At the PW91 level, ZrTiNi8As4 in #65 (remark: doubtful: it includes the strain energy of another functional's geometry) shows a ΔE_mix vs. P42/mnm ZrNi4As2 and P42/mnm TiNi4As2 of -1.606 meV atom⁻¹.